Computed values

According to r²SCAN with a full core hole, an O atom (neighbours Ga at 1.86 Å (which has 5 O), Ga at 1.88 Å (4 O), Ga at 2.01 Å (4 O); 2.1 Å from the defect) at an O vacancy (charge +2; the missing O was bonded to 3 Ga; nearest metals Ga at 1.9 Å, Ga at 2.2 Å, Ga at 2.9 Å, Ga at 3.0 Å and Ga at 3.2 Å) in amorphous Ga2O3 (a-Ga2O3) (remark: such values missed their lab check; a learned potential made the glass; includes a lasting rearrangement of the glass) has a shift of the onset of the O K-edge absorption (relative to the same atom without the defect) of 0.25 eV and a shift of the centroid of the O K-edge absorption (relative to the same atom without the defect) of -0.13 eV.